Calculated properties

Ni3Al2ZnGa in C2/m by LDA (VWN) → mean density of states in a window of roughly ±0.4 eV centred on EF 0.486 states/eV per atom